{"formula": "LaNaO12Sr2Ti4", "sg": "P-42m", "xc": "r2SCAN shifted to the HSE06 gap", "energy at which direct absorption first reaches 1 per micrometre [eV]": 3.80, "theoretical absorption onset relative to the band gap [eV]": 0.41, "energy at which direct absorption first reaches 10 per micrometre [eV]": 4.07, "α at 589 nm (direct transitions only) [per μm]": 0.00, "ideal solar cell efficiency η (thickness L = 0.5 μm, direct absorption) [%]": 0.4}
{"formula": "Ge4Lu6O17", "sg": "P2/c", "xc": "r2SCAN shifted to the HSE06 gap", "energy at which direct absorption first reaches 1 per micrometre [eV]": 5.80, "theoretical absorption onset relative to the band gap [eV]": 0.42, "energy at which direct absorption first reaches 10 per micrometre [eV]": 6.83, "α at 589 nm (direct transitions only) [per μm]": 0.00, "ideal solar cell efficiency η (thickness L = 0.5 μm, direct absorption) [%]": 0.0}
{"formula": "BrCl2Ir", "sg": "C2/m", "xc": "r2SCAN+rVV10 shifted to the HSE06 gap", "energy at which direct absorption first reaches 1 per micrometre [eV]": 3.20, "theoretical absorption onset relative to the band gap [eV]": 0.24, "energy at which direct absorption first reaches 10 per micrometre [eV]": 3.37, "α at 589 nm (direct transitions only) [per μm]": 0.00, "ideal solar cell efficiency η (thickness L = 0.5 μm, direct absorption) [%]": 2.6}
{"formula": "C8H7CdFO6", "sg": "P-1", "xc": "r2SCAN+rVV10 shifted to the HSE06 gap", "energy at which direct absorption first reaches 1 per micrometre [eV]": 4.68, "theoretical absorption onset relative to the band gap [eV]": 0.06, "energy at which direct absorption first reaches 10 per micrometre [eV]": 4.70, "α at 589 nm (direct transitions only) [per μm]": 0.00, "ideal solar cell efficiency η (thickness L = 0.5 μm, direct absorption) [%]": 0.0}
{"formula": "Cr2SiO4", "sg": "Fddd", "xc": "r2SCAN+U shifted to the HSE06 gap", "energy at which direct absorption first reaches 1 per micrometre [eV]": 4.22, "theoretical absorption onset relative to the band gap [eV]": 0.28, "energy at which direct absorption first reaches 10 per micrometre [eV]": 5.35, "α at 589 nm (direct transitions only) [per μm]": 0.00, "ideal solar cell efficiency η (thickness L = 0.5 μm, direct absorption) [%]": 0.0}
{"formula": "AlCa3FeO12SiZr2", "sg": "I-42d", "xc": "r2SCAN+U shifted to the HSE06 gap", "energy at which direct absorption first reaches 1 per micrometre [eV]": 4.57, "theoretical absorption onset relative to the band gap [eV]": 0.11, "energy at which direct absorption first reaches 10 per micrometre [eV]": 5.13, "α at 589 nm (direct transitions only) [per μm]": 0.00, "ideal solar cell efficiency η (thickness L = 0.5 μm, direct absorption) [%]": 0.0}
{"formula": "CaMnF5", "sg": "P21/c", "xc": "r2SCAN+U shifted to the HSE06 gap", "energy at which direct absorption first reaches 1 per micrometre [eV]": 5.89, "theoretical absorption onset relative to the band gap [eV]": 1.92, "energy at which direct absorption first reaches 10 per micrometre [eV]": 6.39, "α at 589 nm (direct transitions only) [per μm]": 0.00, "ideal solar cell efficiency η (thickness L = 0.5 μm, direct absorption) [%]": 0.0}
{"formula": "Ca3MnCl8", "sg": "R-3m", "xc": "r2SCAN+U+rVV10 shifted to the HSE06 gap", "energy at which direct absorption first reaches 1 per micrometre [eV]": 6.21, "theoretical absorption onset relative to the band gap [eV]": 0.81, "energy at which direct absorption first reaches 10 per micrometre [eV]": 6.87, "α at 589 nm (direct transitions only) [per μm]": 0.00, "ideal solar cell efficiency η (thickness L = 0.5 μm, direct absorption) [%]": 0.0}
{"formula": "Cs2HgPdF6", "sg": "I4/mmm", "xc": "r2SCAN shifted to the HSE06 gap", "energy at which direct absorption first reaches 1 per micrometre [eV]": 3.16, "theoretical absorption onset relative to the band gap [eV]": 0.21, "energy at which direct absorption first reaches 10 per micrometre [eV]": 3.25, "α at 589 nm (direct transitions only) [per μm]": 0.00, "ideal solar cell efficiency η (thickness L = 0.5 μm, direct absorption) [%]": 2.8}
{"formula": "AgBr6GdNa2", "sg": "C2", "xc": "r2SCAN+rVV10 shifted to the HSE06 gap", "energy at which direct absorption first reaches 1 per micrometre [eV]": 4.54, "theoretical absorption onset relative to the band gap [eV]": 0.19, "energy at which direct absorption first reaches 10 per micrometre [eV]": 6.54, "α at 589 nm (direct transitions only) [per μm]": 0.00, "ideal solar cell efficiency η (thickness L = 0.5 μm, direct absorption) [%]": 0.0}
{"formula": "F2HK", "sg": "R-3m", "xc": "r2SCAN shifted to the HSE06 gap", "energy at which direct absorption first reaches 1 per micrometre [eV]": 8.78, "theoretical absorption onset relative to the band gap [eV]": 0.06, "energy at which direct absorption first reaches 10 per micrometre [eV]": 9.68, "α at 589 nm (direct transitions only) [per μm]": 0.00, "ideal solar cell efficiency η (thickness L = 0.5 μm, direct absorption) [%]": 0.0}
{"formula": "AgCs5F6", "sg": "C2/m", "xc": "r2SCAN shifted to the HSE06 gap", "energy at which direct absorption first reaches 1 per micrometre [eV]": 6.53, "theoretical absorption onset relative to the band gap [eV]": 1.58, "energy at which direct absorption first reaches 10 per micrometre [eV]": 7.04, "α at 589 nm (direct transitions only) [per μm]": 0.00, "ideal solar cell efficiency η (thickness L = 0.5 μm, direct absorption) [%]": 0.0}
{"formula": "Ba2C6MgN6O6", "sg": "R-3", "xc": "r2SCAN shifted to the HSE06 gap", "energy at which direct absorption first reaches 1 per micrometre [eV]": 5.76, "theoretical absorption onset relative to the band gap [eV]": 0.06, "energy at which direct absorption first reaches 10 per micrometre [eV]": 5.86, "α at 589 nm (direct transitions only) [per μm]": 0.00, "ideal solar cell efficiency η (thickness L = 0.5 μm, direct absorption) [%]": 0.0}
{"formula": "GaO8RbSe2", "sg": "P-3", "xc": "r2SCAN shifted to the HSE06 gap", "energy at which direct absorption first reaches 1 per micrometre [eV]": 5.93, "theoretical absorption onset relative to the band gap [eV]": 0.63, "energy at which direct absorption first reaches 10 per micrometre [eV]": 6.43, "α at 589 nm (direct transitions only) [per μm]": 0.00, "ideal solar cell efficiency η (thickness L = 0.5 μm, direct absorption) [%]": 0.0}
{"formula": "F6SrV2", "sg": "P-31m", "xc": "r2SCAN+U shifted to the HSE06 gap", "energy at which direct absorption first reaches 1 per micrometre [eV]": 5.15, "theoretical absorption onset relative to the band gap [eV]": 1.53, "energy at which direct absorption first reaches 10 per micrometre [eV]": 5.88, "α at 589 nm (direct transitions only) [per μm]": 0.00, "ideal solar cell efficiency η (thickness L = 0.5 μm, direct absorption) [%]": 0.0}
{"formula": "turquoise (CuAl6(PO4)4(OH)8·4H2O)", "xc": "r2SCAN shifted to the HSE06 gap", "energy at which direct absorption first reaches 1 per micrometre [eV]": 4.94, "theoretical absorption onset relative to the band gap [eV]": 0.75, "energy at which direct absorption first reaches 10 per micrometre [eV]": 6.21, "α at 589 nm (direct transitions only) [per μm]": 0.00, "ideal solar cell efficiency η (thickness L = 0.5 μm, direct absorption) [%]": 0.0}